Simulation summary

gaseous PtBr2, name: platinum dibromide | PBE0-D3(BJ)//ωB97X-D3(BJ) (remark: the singlet is spin-contaminated, so the true gap is probably about twice this) | electronic energy of the singlet state with respect to the triplet state 0.24 eV